Computed values

At the RPBE//rev-vdW-DF2 level, cyclo[CCCH2CH2CH(O)CH]* → CCH2CH2CH(O)CHC* on Ru(0001) shows a forward activation barrier from the adsorbed reactant of 0.36 eV.
According to RPBE//rev-vdW-DF2, the reaction MoH2Cp2* → MoH2(cyclo[CCHCHCHCH])(Cp)* + H* on Mo(110) precovered with 11.4 H per nm² (1.75 nm² cell) (remark: an adsorbed state may be short-lived; the barrier may be far too high, as the path may not begin at the reactant's lowest pose) has a forward activation barrier from the adsorbed reactant of 0.85 eV.